DFT results

formula; case; functional; remark; result
dissociative (e,2e) reaction of gas-phase ZnCl(O2CH) leading to neutral Zn(O2CH) and the Cl⁺ ion; -; CCSD(T)//ωB97X-D3(BJ); not checked against measurements; thermochemical threshold energy at 0 K 17.38 eV
amorphous WO3 with 4.1 × 10¹⁴ OH/cm² (model of W native oxide); reaction Ru(dmbd)(CO)3 → Ru(dmbd)(CO)2* + CO (Ru(dmbd)(CO)3 = tricarbonyl(2,3-dimethylbutadiene)ruthenium), 1.46 nm² periodic slab model; r²SCAN+rVV10; "this method missed its lab check on barriers; a lower path may exist; one patch of a glass that a learned potential made"; "activation barrier (from the adsorbed state) 1.60 eV; transition-state energy (relative to the separated reactants) 0.76 eV"